{"compound": "LiZnC12", "space_group": "P6/mmm", "system": "on the lattice of LiMgC12", "method": "PBEsol", "DOS near EF (about ±0.4 eV) [states/eV per atom]": 0.178}